According to DFT-HSE06, the point defect V_Mg[0] (site 2 of 2) in AuMg2 (#62) (24-atom supercell, Mg-rich conditions) (remark: doubtful: it includes the strain energy of another functional's geometry) has a formation energy E_f of 1.2 eV.
At the DFT-PBEsol level, Co9Mg2Ca (#166) shows a density of states N(E) averaged over approximately EF ± 0.4 eV of 1.189 states/eV per atom, a spin polarization near EF of -64.88 % and a max. atomic spin moment ms of 1.680 μ_B.
At the DFT-r2SCAN level, the point defect Au_P in Ag3PS4 (#31) (substitution level 1/4) shows a substitutional energy of 3.4 eV.
At the DFT-PBEsol level, Pd substituting for Sn in chalcopyrite ZnSnAs2 (I-42d) (1 in 8) shows a computed ε(lowest unoccupied) − ε(highest occupied) of 0.000 eV.
At the PET-MAD-S 1.6 (machine-learned potential) level, Zn9Mg2Ca (#12) shows a Voigt–Reuss–Hill shear modulus of 34.11 GPa, a Young's modulus (Voigt–Reuss–Hill average) of 86.96 GPa, a VRH Poisson's ratio of 0.275, an isotropic aggregate VP of 4.393 km s⁻¹, a transverse sound velocity vt of the polycrystalline aggregate of 2.449 km s⁻¹ and a Debye temperature from elastic constants of 319.1 K.
At the DFT-r2SCAN level, a (1 0 0)-oriented ZnZr2N surface (#63) (thickness t = 8.1 Å) shows an average nearest-neighbour interatomic distance of 2.282 angstrom, a distance between the top and bottom atomic planes of the slab of 6.668 angstrom and a separation of the closest pair of atoms of 2.085 angstrom.
According to DFT-PBEsol, SrLa2Mg3Pd6Hg3 (F222) has a ΔEf of -0.6 eV/atom.
According to MACE-MPA-0 (machine-learned potential), a (0 0 1)-oriented CoZr2Si2 surface (#12) (thickness t = 8.2 Å) has a surface energy σ of 1.9 J/m².
At the DFT-PBEsol level, a (1 1 0)-oriented Nb9Ta surface (#123) (thickness t = 4.6 Å) shows a density of states N(E) averaged over approximately EF ± 0.2 eV of 1.153 states/eV per atom.
According to DFT-r2SCAN, the (010) surface of NiCu5Al4 (Cm) (8.1 Å film) has a surface energy σ of 1.5 J/m².
At the DFT-r2SCAN level, a (1 0 0)-oriented SnInPd3 surface (#12) (thickness t = 14.6 Å) shows an electron work function of 4.3 eV.
According to r²SCAN+D4, the point defect As_S (site 1 of 3) in alpha′-Ga2S3 (#9) (substitution level 1/24) has a substitutional energy of 2.1 eV.
According to DFT-HSE06, WTi2C2Si (P63/mmc) has a density of states N(E) averaged over approximately EF ± 0.4 eV of 0.350 states/eV per atom.
At the DFT-PBEsol level, InAgMg2S4 (#8) shows an average electron effective mass of 0.17 m0.
At the DFT-HSE06 level, a (100)-cut slab of Cu2YbSi2 (ca. 8 Å thick, outermost copper exchanged for silver) shows an electron work function of 4.3 eV.
According to r²SCAN+D3(BJ), the point defect V_Cs[0] in SnCu3Cs2F12 (#166) (supercell size: 36 atoms, reference: pure elements) (remark: not the ground state; doubtful: it includes the strain energy of another functional's geometry) has a formation energy E_f of 5.8 eV.
According to DFT-HSE06, the point defect Sb_Ti in AlTi2N (#194) (substitution level 1/16) has a density of states N(E) averaged over approximately EF ± 0.4 eV of 0.334 states/eV per atom.
At the DFT-PBEsol level, the point defect Li_i[0] in FeSr3N3 (#176) (supercell size: 28 atoms, reference: pure elements) shows a formation energy E_f of 1.4 eV.
At the DFT-HSE06 level, the point defect As_P[0] (site 6 of 6) in Nb3TaAsP3 (#8) (32-atom simulation cell) shows a density of states N(E) averaged over approximately EF ± 0.4 eV of 0.144 states/eV per atom.
At the DFT-PBEsol level, Ta2NbMo8 (C2/m) shows a V/N of 16 Å³/atom.
At the DFT-r2SCAN level, Pd6Ge2S (#189) shows a V/N of 15 Å³/atom.
According to DFT-r2SCAN, a (0 1 0)-oriented NaC surface (#71) (thickness t = 16.2 Å) has a surface energy σ of 0.6 J/m².
At the DFT-r2SCAN level, the point defect V_Cs[0] (6-fold site) in CuAgCs2O4 (#38) (supercell size: 32 atoms, reference: pure elements) shows a formation energy E_f of 4.2 eV.
At the DFT-PBEsol level, Co4Sb4TeS3 (P1) (remark: doubtful: the average over energy may be far from the value at the Fermi level itself, and can even change the other way) shows a density of states N(E) averaged over approximately EF ± 0.4 eV of 0.342 states/eV per atom.
According to DFT-r2SCAN, Bi2Ga2Ni4ZrHf3 (#5) has a V/N of 18 Å³/atom.
According to DFT-r2SCAN, HfScP2 (#166) has a cell parameter a of 3.715 angstrom, a unit-cell edge length c of 18.31 angstrom, a density of 6.499 g cm⁻³, an average nearest-neighbour interatomic distance of 2.627 angstrom and a separation of the closest pair of atoms of 2.623 angstrom.
According to DFT-PBEsol, CrNb4N5 (#87) has a transverse sound velocity vt of the polycrystalline aggregate of 3.817 km s⁻¹ and a Debye temperature from elastic constants of 588.7 K.
At the DFT-PBEsol level, a (11-20)-oriented Cd2Ho surface (#191) (thickness t = 9.8 Å) (remark: doubtful: the run may have ended in a false, metastable or unconverged electronic or spin state) shows an electron work function of 3.9 eV.
According to DFT-PBEsol, a (0 1 0)-oriented Ga2Pd5Ba surface (#71) (thickness t = 10.6 Å) has an electron work function of 3.9 eV.
At the DFT-PBEsol level, the point defect Li_Ti (12-fold site) in Ti5Se4 (#87) (10% Li substitution) shows a density of states N(E) averaged over approximately EF ± 0.4 eV of 0.698 states/eV per atom.
At the DFT-HSE06 level, a (1 1 0)-oriented Al5CuPtCo surface (#99) (thickness t = 6.0 Å) shows a computed Eg of 0.0 eV.
At the r²SCAN+rVV10 level, Sc2Zr3Ni2 (C2/m) shows a density of states N(E) averaged over approximately EF ± 0.2 eV of 1.003 states/eV per atom.